Computed values

Formula & Space group & Method & Volume [Å³/atom] \\
\hline
CdB$_2$PbO$_6$ & R$\bar{3}$ & SevenNet-0 (machine-learned potential) & 11.8 \\
TaIr$_5$Al$_4$ & P4/mmm & HSE12+SOC & 13.7 \\